Calculated properties

gaseous RuI(CO)2, name: dicarbonyliodoruthenium by binary-encounter-Bethe (BEB) theory on G0W0 levels//ωB97X-D3(BJ) (remark: not checked against measurements) -> total electron-impact ionization cross section at 70 eV 17.0 Å², total electron-impact ionization cross section at 100 eV 16.5 Å², total electron-impact ionization cross section at 200 eV 13.2 Å², total electron-impact ionization cross section at 500 eV 7.87 Å², total electron-impact ionization cross section at 1000 eV 4.80 Å²
gaseous TeH(hmds), name: (bis(trimethylsilyl)amido)hydridotellurium by binary-encounter-Bethe (BEB) theory on Hartree-Fock orbitals with an ωB97M-V threshold (remark: not checked against measurements) -> total electron-impact ionization cross section at 70 eV 30.5 Å², total electron-impact ionization cross section at 100 eV 29.2 Å², total electron-impact ionization cross section at 200 eV 22.5 Å², total electron-impact ionization cross section at 500 eV 12.9 Å², total electron-impact ionization cross section at 1000 eV 7.73 Å²
gaseous toluene by binary-encounter-Bethe (BEB) theory on G0W0 levels//ωB97X-D3(BJ) (remark: not checked against measurements) -> total electron-impact ionization cross section at 70 eV 17.3 Å², total electron-impact ionization cross section at 100 eV 16.7 Å², total electron-impact ionization cross section at 200 eV 13.1 Å², total electron-impact ionization cross section at 500 eV 7.61 Å², total electron-impact ionization cross section at 1000 eV 4.60 Å²
gaseous Si(tBu)F2, name: (tert-butyl)difluorosilicon by binary-encounter-Bethe (BEB) theory on G0W0 levels//ωB97X-D3(BJ) (remark: not checked against measurements) -> total electron-impact ionization cross section at 70 eV 16.1 Å², total electron-impact ionization cross section at 100 eV 16.0 Å², total electron-impact ionization cross section at 200 eV 13.1 Å², total electron-impact ionization cross section at 500 eV 7.87 Å², total electron-impact ionization cross section at 1000 eV 4.82 Å²